AlAs:S (F-43m, [S] = 1.4×10²¹ cm⁻³, 6.25% of the As sublattice), neutral dopants arranged periodically, fixed undoped r2SCAN cell, without spin-orbit interaction by HSE06 on r²SCAN geometries (remark: not checked against measurements) -> electron–dopant coupling strength (RMS matrix element × cell volume, Δk = 1.11 Å⁻¹, 0.00 eV from the CB edge) 41 eV Å³
HZO (HfZrO4) [Pc], tantalum-fluorine pair (Ta(Hf)–F(O)), ordered alloy, lowest-energy configuration for each charge state by DD-r²SCAN (remark: the pair may not be bound; not checked against measurements) -> defect relaxation volume in charge state +1 at EF = E_VBM -1.0 Å3, relaxation volume for q = +1, EF at the CBM 1.2 Å3
amorphous InGaO_x (In/Ga = 1/5), O atom (bonded to 3 Ga; 3.26 Å from the defect) at an O vacancy (charge 0; the missing O was bonded to 3 Ga; nearest metals Ga at 1.5 Å, Ga at 1.6 Å, Ga at 2.1 Å, Ga at 3.3 Å and Ga at 3.4 Å) by DFT (r2SCAN) (remark: not checked against measurements; a learned potential made the glass; with the core hole its sign may differ) -> initial-state O 1s core-level shift (CLS) from the mean O binding energy in the defect-free film 0.32 eV, ΔEB(O 1s, initial state) with respect to the same site in the defect-free cell -0.40 eV
HfO2/SiO2/Si(001) stack (model 2), added F atom (bonded to 1 Si at 1.59 Å; 0.7 Å into the amorphous SiO2 from the Si/SiO2 interface at the channel's lower face) at a Si dangling bond (backed by two Si and one O) with added F (charge 0; at the Si/SiO2 interface at the channel's lower face) in a stack by hybrid DFT (HSE06) (remark: one small model of the interface) -> q_IAO(F) in the ground state -0.53 e
reaction MoCp(CO)(NO)* → MoCp(CO)* + NO* on Mo(111) by harmonic transition-state theory on r²SCAN+rVV10//rev-vdW-DF2 (remark: the same calculation in rev-vdW-DF2 missed its lab check on barriers; an adsorbate's ring lies on the surface, and has nearly left its metal; the saddle has no imaginary mode on a rigid slab) -> common logarithm of the rate constant of the back reaction in s⁻¹ per site, at 300 °C and unit coverages 9.7
substitutional Zr at the Pt site 4.0 Å below the Si-terminated PtSi(011) surface, shortest axis b, longest axis c by rev-vdW-DF2 -> height h of Zr above the top atoms of the bare surface -3.54 angstrom, Zr offset from the lattice site 0.49 angstrom, nearest Zr–Si separation 2.59 angstrom, nearest Zr–Pt separation 2.83 angstrom, q_Bader(Zr) 1.40 e, maximum relaxation distance of any host atom 0.37 angstrom
C at a subsurface interstitial site of Si-terminated MnP-structured RhSi(011), b < a < c setting, C coverage 1.3 nm⁻², lowest-energy site ≤ 2.15 Å deep by rev-vdW-DF2 -> maximum relaxation distance of any host atom 0.95 angstrom, host-lattice strain energy 2.21 eV
hydroxyl-covered m-HfO2(-111) with terminal OH at 2.3/nm², bridging OH at 2.3/nm² and H2O at 2.3/nm², C atom (bonded to H and 2 C; one of 5 alike) of intact adsorbed aniline, coverage = 0.76/nm2 by r²SCAN ΔSCF on r²SCAN+rVV10 geometries (remark: not checked against measurements) -> C 1s XPS binding-energy shift w.r.t. C bonded to H and 2 C in gas-phase benzenamine, averaged over 5 such atoms -0.07 eV, initial-state part of the C 1s shift (relative to C bonded to H and 2 C in gaseous aniline, a mean over 5 such atoms) 0.94 eV, final-state (screening) part of the C 1s shift (relative to C bonded to H and 2 C in gaseous aniline, a mean over 5 such atoms) -1.01 eV
OH-terminated α-cristobalite SiO2(101) bearing 4.9 single Si–OH groups per square nanometer, C atom (in a molecule with no bond to the surface; bonded to 3 H and Si) of intact adsorbed SiHMe(OEt)2, coverage = 0.61/nm2 by HSE06 ΔSCF on r²SCAN+rVV10 geometries (remark: not checked against measurements) -> core-level C 1s binding-energy shift (relative to C bonded to 3 H and Si in gaseous SiHMe(OEt)2) 0.17 eV
rhombohedral BaTiO3 [R3m], interstitial Ru by hybrid DFT (HSE06) (remark: a lower state may be missing; less sure for a partly filled d or f shell; a charge may not be stable; the carriers may be the host's own; the host's gap is unsure; this method missed its lab check) -> (5+/4+) level relative to the valence band maximum 0.21 eV, (5+/4+) level's depth below the conduction band minimum 3.94 eV
titanium diboride (TiB2) [P6/mmm], Ge dissolved, element-rich limits at μi = μi(pure element) or where a vacancy formation energy reaches zero, other compounds neglected by PBEsol on r²SCAN geometries (remark: the same calculation in r2SCAN missed its lab check; may not be converged with the cell's size; this route is in doubt) -> Q (V_Ti mechanism, equilibrium, Ti-rich, from the most stable site) 14.40 eV, activation energy for Ti-vacancy-mediated diffusion at equilibrium under B-rich conditions, referenced to the most stable site 6.51 eV
uncoated TiN(100) substrate, ordered monolayer of the phosphonic acid C11H26NO3P (R-PO(OH)2 → RPO3H* + ½ H2, R = 11-aminoundecyl) by rev-vdW-DF2 (remark: not checked against measurements; a small difference, which magnifies errors) -> ΔE per added molecule (3.20 → 3.74 molecules/nm², ΔE < 0 favorable) -4.5 eV, ΔE per added molecule (3.74 → 4.48 molecules/nm², ΔE < 0 favorable) -4.3 eV